Computed values

PBEsol+DMFT predicts that cubic CaMnF6 [Fm-3m] has a largest lasting moment of a d shell in the paramagnet of 2.952 μB and a largest instantaneous moment of a d shell of 3.100 μB. PBEsol+DMFT gives a two-dimensional crystal of triclinic MnAs2F12 [P-1] (1L nanosheet) a largest lasting moment of a d shell in the paramagnet of 4.917 μB and a largest instantaneous moment of a d shell of 4.925 μB.